Calculated properties

Calculations on the (110) face of Ag2In2GeO6 in C2/m (9.4 Å film) with DFT-LDA yield a valence band maximum below the vacuum level of 5.29 eV. With HSE06 hybrid DFT, we obtain for the point defect Br_O in Cs4RuO4 in I4/m (1 in 16) (remark: not the ground state; doubtful) a calculated largest gap near EF of 0.559 eV. With DFT (PBEsol), we obtain for the (11-20) face of BaMgBiH in P3m1 (4.8 Å film) an EA of 2.80 eV. Calculations on ordered Sn0.2Ge0.2Si0.6 in R-3m with r2SCAN meta-GGA yield a calculated HOMO-LUMO gap of 0.177 eV. With HSE06 hybrid DFT, we obtain for the (010) face of Zr2CrN3 in Immm (9.0 Å film) (remark: doubtful: it includes the strain energy of another functional's geometry) a surface energy of 1.15 J m⁻². With HSE06 hybrid DFT, we obtain for a 2D sheet of Ge2ZrF8 in C2/m (3 layers) (remark: doubtful) an average electron effective mass of 2.88 m0. Calculations on HgC4N2H4Br2 in C2/m with MS2 yield a calculated minimum direct band gap of 2.707 eV. Calculations on the point defect Sn_Ge in thortveitite-type Sc2Ge2O7 in C2/m (1 in 6) with HSE06 hybrid DFT yield a substitution energy E_sub of 1.25 eV.